Computed values

compound, system, method, remark, (+/−) CTL below the CBM [eV]
Cl on O's site in amorphous In-Ga-Zn oxide (In:Ga:Zn = 3:1:1), "at an O site originally bonded to In at 2.06 Å, In at 2.06 Å, In at 2.17 Å", DD-PBE0, a learned potential made the glass; not checked against measurements; one site in one model; one of its charges may have a lower form; includes a lasting rearrangement of the glass, -0.36